DFT results

Compound, Symmetry, Functional, Result
monoclinic F7 Pu1 Tc1, P2₁, r²SCAN, nearest-neighbour Tc–F distance 1.93 Å; nearest-neighbour Pu–F distance 2.27 Å
orthorhombic C3 Ru1 Sc3, Cmcm, r²SCAN, nearest-neighbour Ru–C distance 1.90 Å; nearest-neighbour Sc–C distance 2.21 Å
orthorhombic Hf1 Nb14 Ta1, Cmmm, r²SCAN, zz component of the Hf electric-field-gradient tensor in its principal axis system 1.09 ×10²¹ V/m²; electric field gradient asymmetry η at the hafnium nucleus 0.83; Hf quadrupolar coupling constant CQ (absolute value) 88.6 MHz; maximum hafnium nuclear quadrupole resonance (NQR) frequency 17.6 MHz
orthorhombic Ca1 Cu1 Ga1 Sr1, Amm2, r²SCAN, bare intraband plasma frequency ħω_p 3.86 eV; smallest principal Drude plasma energy ħω_p 2.06 eV; lowest plasmon excitation energy 10.20 eV; −ε′/ε″ (633 nm) 0.79; total solar absorptance of an opaque surface 41 %; visible light transmittance of a 10 nm film 50 %
monoclinic Co1 K2 O2, P2₁/c, r2SCAN+U, electron effective mass at 15° from the normal to the ab plane 0.70 m0; me* at 15° from a 0.76 m0; electron effective mass along b 0.86 m0
monoclinic As1 Bi3 Te2, C2/c, r2SCAN+rVV10, elastic shear modulus 13.7 GPa; Young modulus 37.7 GPa; lateral contraction ratio ν 0.37; density 8.60 g/cc; bulk modulus 48.4 GPa; universal anisotropy index (5G_V/GR + KV/KR − 6) 16
monoclinic Ba3 Cu2 Rb2 S10 Sb2, C2/m, r2SCAN+rVV10 shifted to the HSE06 gap, 589 nm index of refraction with vibration direction approximately normal to (100) 2.41; principal refractive index at 589 nm (axis inclined 5° to c) 2.58; refractive index nb at 589 nm 2.73
cubic In5 La3 S12, Ia3̄d, r2SCAN+rVV10, "rate of change of the band gap with pressure 37.4 meV/GPa; calculated volume deformation potential of the band gap aV -2.65 eV; calculated direct band gap deformation potential ∂Eg,dir/∂ln V -2.65 eV; bulk modulus 70.6 GPa"